DFT results

| compound | space group | case | observed | functional | remark | E_f [eV/atom] |
|---|---|---|---|---|---|---|
| Sr2TiZrO6 | P4/mcc | - | - | LDA | doubtful: it includes the strain energy of another functional's geometry | -3.59 |
| ZrMoSi | Fmmm | - | - | PET-OMat-S (machine-learned potential) | - | -0.49 |
| Si2CGe | P3m1 | - | - | PET-OMat-S (machine-learned potential) | - | 0.38 |
| Li2Sc2Te3Se | R3m | - | - | PET-OMat-S+D3(BJ) (machine-learned potential) | - | -1.00 |
| VTeSe | P3m1 | 2D sheet, 1-layer-thick film | - | MACE-MPA-0 (machine-learned potential) | doubtful: it includes the strain energy of another functional's geometry | -0.53 |
| Mg6Zn5In | Imm2 | - | - | PET-MAD-S 1.6 (machine-learned potential) | - | -0.04 |
| Ba3CdFe2O6 | C2/m | - | - | r2SCAN | doubtful: it includes the strain energy of another functional's geometry | -2.10 |
| Cs2PbSnBr2Cl4 | I4/mmm | - | - | MS2 | doubtful: it includes the strain energy of another functional's geometry | -1.51 |
| 3R-NbS2 | R3m | - | NbS2 (phase not stated): formation enthalpy = -356 kJ/mol (298.15 K) | rev-vdW-DF2 | - | -1.21 |
| TaNO | C2/m | - | - | SevenNet-l3i5 (machine-learned potential) | - | -1.92 |
| SnGe2Bi3Sb3Se12 | - | 2D sheet | - | PBE | doubtful: it includes the strain energy of another functional's geometry | -0.27 |
| Ge3Sn2SiN8 | C2 | - | - | LDA | - | -0.48 |